First-principles data

Ni₃Al (Pm-3m, No. 221), V_Ni–Br complex, 8 Ni and 4 Al around the bromine atom by RPBE on rescaled r2SCAN geometries (remark: not checked against measurements; run without spin, though r2SCAN would give the crystal moments; the small cell strains the interstitial, raising its energy) -> vacancy trapping energy of interstitial bromine neglecting zero-point energy (positive when trapping is favorable) 4.17 eV, zero-point-corrected vacancy binding energy E_bind of interstitial Br (ZPE from r2SCAN, positive when binding is favorable) 4.20 eV